Compound, Symmetry, Theory, Cell volume per atom [A^3/atom]
CsPd2Hg3, "P6/mmm, #191", DFT-PBEsol, 24.8
TlAgCd2S4, "I-4, #82", DFT-PBEsol, 24.8